Simulation summary

Task: estimate the r2SCAN+rVV10 result for the (100) surface of Dy2CdS4 in Fd-3m (ending in half a plane of Cd over Dy2S4, from the bulk band edges) (remark: 4f levels left out).
Answer: valence band maximum below the vacuum level 6.09 eV

Task: estimate the r²SCAN result for a (110) slab of Mg2SiO4 (dimagnesium silicate) in Fd-3m, #227 (half a plane of MgO2 termination above MgSiO2, from the bulk band edges).
Answer: valence band maximum below the vacuum level 6.32 eV

Task: estimate the r²SCAN result for a (001) slab of MgMo2O7 (magnesium dimolybdate) in P2_1/c, #14 (O termination above O and MgO2, from the bulk band edges).
Answer: valence band maximum below the vacuum level 7.81 eV

Task: estimate the r2SCAN+rVV10 result for a (001) slab of C12H10O2PbS2 in P2_1/c, #14 (H termination above H (out of HO), half a plane of H2C4, O (out of HO), C and C, from the bulk band edges).
Answer: valence band maximum below the vacuum level 4.79 eV

Task: estimate the r²SCAN result for a (110) slab of AgMg2InS4 in I-42m, #121 (AgInS2 termination above Mg2S2, from the bulk band edges).
Answer: valence band maximum below the vacuum level 6.43 eV

Task: estimate the HSE06 result for a (01-11) slab of Ce2N2Se in P-3m1, #164 (N termination above Ce, from the bulk band edges).
Answer: valence band maximum below the vacuum level 5.32 eV

Q: What does HSE06 give for a (102) slab of RbLiO in Pnma, #62 (Li termination above Rb, from the bulk band edges)?
A: The valence band maximum below the vacuum level is 3.49 eV.

Q: What does r2SCAN+rVV10 give for a (001) slab of C2H3KS3 in P2_1/c, #14 (H termination above S, from the bulk band edges)?
A: The valence band maximum below the vacuum level is 5.29 eV.

Task: estimate the HSE06 result for the (001) surface of Pb2(SO4)F2 in C2/c (ending in Pb over O, from the bulk band edges).
Answer: valence band maximum below the vacuum level 6.36 eV

Task: estimate the HSE06 result for a (100) slab of Cu2HgSiSe2S2 in C2, #5 (half a plane of Cu termination above Se, from the bulk band edges).
Answer: valence band maximum below the vacuum level 5.33 eV

Task: estimate the HSE06 result for a (130) slab of CsLa2CuSe4 in Cmcm, #63 (half a plane of Cu termination above Cs, from the bulk band edges).
Answer: valence band maximum below the vacuum level 4.68 eV

Task: estimate the r2SCAN+U result for the (100) surface of CuMnVO4 in Cmcm (ending in half a plane of O over CuMnVO2, 2 O and CuMnVO2, from the bulk band edges).
Answer: valence band maximum below the vacuum level 5.31 eV

Q: What does HSE06 give for a (0001) slab of Ca5Nb4O15 in P-3m1, #164 (Ca termination above 3 O, from the bulk band edges)?
A: The valence band maximum below the vacuum level is 7.02 eV.

Q: What does HSE06 give for the (311) surface of YPtSb in F-43m (ending in half a plane of Y over Pt, from the bulk band edges)?
A: The valence band maximum below the vacuum level is 3.43 eV.

Q: What does r²SCAN give for the (100) surface of Na2Mg2FeH8 in Pbam (ending in 2 H over H, from the bulk band edges)?
A: The valence band maximum below the vacuum level is 4.34 eV.

Q: What does HSE06 give for a (01-1) slab of C14H6K2O18Tb2 in P-1, #2 (H (out of HO) termination above half a plane of H, K, O, O (out of HO) and H, from the bulk band edges) (remark: 4f levels left out)?
A: The valence band maximum below the vacuum level is 6.66 eV.